Ba3HfSnS7 (P63) was studied in r2SCANh, where its magnetic moment equals 0.00 μB per atom. Within r²SCAN, rubidium tetrafluoroferrate(III) (R3m) is found to have a magnetic moment of 0.28 μB per atom. AcAuZn (P63/mmc) was studied in GGA-PBE, where its magnetic moment equals 0.00 μB per atom. Within r2SCAN+rVV10, KLi₂WO₃F₃ (R3) is found to have a magnetic moment of 0.00 μB per atom.